Computed values

Within r2SCAN, a (001)-oriented surface of orthorhombic TaRu2 (Pnma) is found to have a surface energy of 2.87 J/m².
Within r2SCAN, a (20-21)-oriented surface of hexagonal MoGa2 (P6_222) (remark: perhaps lowered by a distortion) is found to have a surface energy of 1.38 J/m².